Computed values

With r²SCAN, we obtain for InSb:Cd (F-43m, N_Cd = 4.5×10²⁰ cm⁻³, 3.12% of In sites) (ordered doping with neutral centers, lattice parameters constrained to undoped r2SCAN+rVV10 values, excluding spin-orbit coupling) (remark: not checked against measurements) a number of free holes per dopant atom of 1.
Calculations on GaP (F-43m) with Ge on 6.25% of the P sites (1.5×10²¹ cm⁻³) (periodic array of neutral dopants, at the undoped r2SCAN lattice, no spin-orbit coupling) with HSE06 on r2SCAN geometries (remark: not checked against measurements) yield a number of free holes per dopant atom of 1 and a theoretical band gap Eg of the undoped host of 2.263 eV.
Calculations on InSb:C (F-43m, N_C = 9.0×10²⁰ cm⁻³, 6.25% of Sb sites) (ordered doping with neutral centers, lattice parameters constrained to undoped r2SCAN+rVV10 values, excluding spin-orbit coupling) with r²SCAN (remark: not checked against measurements) yield a number of free holes per dopant atom of 1.
Calculations on InAs:Ca (F-43m, N_Ca = 2.8×10²⁰ cm⁻³, 1.56% of In sites) (ordered doping with neutral centers, lattice parameters constrained to undoped r2SCAN+rVV10 values, excluding spin-orbit coupling) with TASK on r2SCAN geometries (remark: not checked against measurements) yield a number of free holes per dopant atom of 1.
With r²SCAN, we obtain for AlP:C (F-43m, N_C = 7.6×10²⁰ cm⁻³, 3.12% of P sites) (periodically repeated neutral dopants, lattice constants fixed at the undoped r2SCAN values, no SOC) (remark: not checked against measurements) a number of free holes per dopant atom of 1.
With HSE06 on r2SCAN geometries, we obtain for SiGe (F-43m) with 6.25% of the Si atoms replaced by Cd (1.5×10²¹ cm⁻³) (ordered-alloy model without spin-orbit coupling, periodic arrangement of neutral dopant atoms, undoped bulk r2SCAN cell dimensions) (remark: not checked against measurements; one dopant per cell can't show mixed charge states) a number of free holes per dopant atom of 2.
With r²SCAN, we obtain for AlP:Be (F-43m, N_Be = 7.6×10²⁰ cm⁻³, 3.12% of Al sites) (periodically repeated neutral dopants, lattice constants fixed at the undoped r2SCAN values, no SOC) (remark: not checked against measurements) a number of free holes per dopant atom of 1.